Simulation summary

Compound & Symmetry & Case & Method & Remark & Result \\
\hline
Mg2CdO3 & P-3m1 & (10-10) surface, 5.3 Å film & DFT-LDA & - & mean distance to the nearest neighbour 1.945 Å; distance between the film's outermost nuclei 3.991 Å; shortest distance between two atoms 1.855 Å \\
CdZn2SSe2 & Cm & - & Stillinger-Weber (force field) & - & volume 23.4 Å³ per atom \\
GeSi9 & R3m & As substituting for Si (site 5 of 9), 1 in 36 & MACE-MPA-0 (machine-learned potential) & - & substitution energy 0.20 eV \\
(11-20)-oriented RuCoNiGe6 surface & P3m1 & film 6.1 angstroms in thickness & DFT (PBE) & - & mean distance to the nearest neighbour 2.432 Å; distance between the film's outermost nuclei 4.260 Å; shortest distance between two atoms 2.366 Å \\
Sn4Se5S3 & Cm & sheet, 1 layer thick & DFT-LDA & - & calculated smallest direct gap 0.856 eV \\
PdPtGe2 & Pmc21 & - & DFT-LDA & - & density of states within about 0.4 eV of the Fermi level 0.278 states/eV per atom \\
TaMoN2 & P-3m1 & - & DFT-LDA & - & density of states within about 0.2 eV of the Fermi level 0.384 states/eV per atom; mean Fermi velocity 6.290 10⁵ m/s \\
Mg3ZnO4 & Pmmm & neutral Mg vacancy (site 1 of 2), 32-atom cell & DFT (PBEsol) & doubtful & net spin moment of the cell 1.922 μB \\
(11-20)-oriented θ-tantalum nitride surface & P-6m2 & film 7.3 angstroms in thickness & r2SCAN meta-GGA & doubtful: it includes the strain energy of another functional's geometry & surface energy 3.45 J/m² \\
MgGeBr6 & R3 & sheet, 2 layers & PBEsol+D3(BJ) & doubtful & electron affinity 5.53 eV \\
WGeSi & Cmmm & - & DFT (PBEsol) & - & lowest optical phonon at the zone centre (negative if imaginary) 127.3 cm⁻¹ \\
Al7P2As2Sb3 & Cm & - & DFT (PBEsol) & - & lattice constant a 7.131 Å; lattice constant b 4.117 Å; lattice constant c 23.76 Å \\